Calculated properties

[harmonic transition-state theory on r2SCAN+rVV10//rev-vdW-DF2] surface reaction RuCl₂(CO)₃(ads) + H(ads) → RuCl(CO)₃(ads) + HCl(ads) on Ru(0001) (remark: the same calculation in rev-vdW-DF2 missed its lab check on barriers; a ligand is bound by another atom than usual; the path's real top is probably higher; only an estimate, as no saddle converged): log10 of the backward rate constant in s⁻¹ (300 °C, per site at unit coverages) = 6.3
[harmonic transition-state theory on optB88-vdW//rev-vdW-DF2] surface reaction of adsorbed SiH₄ with adsorbed Br, giving adsorbed SiH₃ and HBr, on Si-terminated tetragonal MoSi₂(112) carrying 6.5 pre-adsorbed Br per nm², 1.24 nm² cell (remark: the same calculation in rev-vdW-DF2 missed its lab check on clean surfaces' barriers; the surface itself rearranges; the layer rearranges into a higher form than its reference, and a lower one may exist; the layer has a lower arrangement that the search missed): log10 of the backward rate constant in s⁻¹ (300 °C, per site at unit coverages) = 1.8
[harmonic transition-state theory on RPBE//rev-vdW-DF2] the reaction RhCl(PF3)2* + BH2* → Rh(PF3)2* + BH2Cl* on Rh(211) (remark: the barrier may be far too high, as the path may not begin at the reactant's lowest pose; the path may not begin at the reactant's pose; no saddle, as the path falls straight to the products): log10 of the backward rate constant in s⁻¹ (300 °C, per site at unit coverages) = 5.3
[harmonic transition-state theory on r2SCAN+rVV10//rev-vdW-DF2] CHC* → CH* + C* over the Si-terminated HfSi(210) surface, axes b < c < a (remark: the same calculation in rev-vdW-DF2 missed its lab check on barriers; the surface itself rearranges): log10 of the backward rate constant in s⁻¹ (300 °C, per site at unit coverages) = 0.6
[harmonic transition-state theory on RPBE//rev-vdW-DF2] elementary step Ru(cyclo-CH₂CHCHCHCHCH)(C₆H₆)* → Ru(C₆H₆)* + cyclo-CH₂CHCHCHCHCH* on RuAl(110) (Al/Ru-terminated): log10 of the backward rate constant in s⁻¹ (300 °C, per site at unit coverages) = -3.8
[harmonic transition-state theory on optB88-vdW//rev-vdW-DF2] MoOF₄* → MoOF₃* + F* on Mo(110) precovered with 10.7 O/nm², 1.12 nm² cell (remark: the same calculation in rev-vdW-DF2 missed its lab check on clean surfaces' barriers; the layer rearranges into a higher form than its reference, and a lower one may exist; the layer has a lower arrangement that the search missed): log10 of the backward rate constant in s⁻¹ (300 °C, per site at unit coverages) = 3.1
[harmonic transition-state theory on r2SCAN+rVV10//rev-vdW-DF2] the reaction Al(Me-amd)I* → AlI* + Me-amd* on Al-terminated NiAl(100), Me-amd: N,N'-dimethylacetamidinate (remark: the same calculation in rev-vdW-DF2 missed its lab check on barriers; a lower minimum than the products' lies just after the saddle): log10 of the backward rate constant in s⁻¹ (300 °C, per site at unit coverages) = 6.1
[harmonic transition-state theory on r2SCAN+rVV10//rev-vdW-DF2] dissociation of Mo(NH)(PF₃)₄* into Mo(NH)(PF₃)₃* and PF₃* on Mo/N-terminated β-Mo₂N(001) (remark: the same calculation in rev-vdW-DF2 missed its lab check on barriers; further bonds break past the saddle): log10 of the backward rate constant in s⁻¹ (300 °C, per site at unit coverages) = 8.7
[harmonic transition-state theory on optB88-vdW//rev-vdW-DF2] elementary step Si₃H₈* → SiH₃SiHSiH₃* + H* on NiSi(111) (Ni/Si termination, Cl precoverage 6.9 nm⁻²), 1.16 nm² cell (remark: the same calculation in rev-vdW-DF2 missed its lab check on clean surfaces' barriers; the layer rearranges into a higher form than its reference, and a lower one may exist; no saddle was found on the path): log10 of the backward rate constant in s⁻¹ (300 °C, per site at unit coverages) = 5.0
[harmonic transition-state theory on rev-vdW-DF2] reaction Ir(EtCp)(chd)* + O* → Ir(cyclo[CH2CHCHCHCHCH])(EtCp)* + OH* on Ir(100), chd: 1,3-cyclohexadiene (remark: this method missed its lab check on barriers; an adsorbate's ring lies on the surface, and has nearly left its metal; a lower path, on which other bonds change too, may exist): log10 of the backward rate constant in s⁻¹ (300 °C, per site at unit coverages) = -31.3
[harmonic transition-state theory on r2SCAN+rVV10//rev-vdW-DF2] reaction Si3H8* → SiH3SiH2* + SiH3* on Ni-terminated δ-Ni2Si(100) (axes b < a < c) precovered with 2.9 PF3 per nm², 1.05 nm² cell (remark: the same calculation in rev-vdW-DF2 missed its lab check on clean surfaces' barriers; the layer rearranges into a higher form than its reference, and a lower one may exist; the barrier may be too low, as DFT didn't follow the whole path): log10 of the backward rate constant in s⁻¹ (300 °C, per site at unit coverages) = -2.0, log10 of the reaction probability per collision from the gas (300 °C, if the layer doesn't block it) = 0.0
[harmonic transition-state theory on r2SCAN+rVV10//rev-vdW-DF2] reaction Ni(tmeda)(C2H5)Cl* → Ni(tmeda)(C2H4)Cl* + H* on Al-terminated Ni2Al3(10-11), tmeda: tetramethylethylenediamine (remark: the same calculation in rev-vdW-DF2 missed its lab check on barriers; further bonds break past the saddle): log10 of the backward rate constant in s⁻¹ (300 °C, per site at unit coverages) = 2.1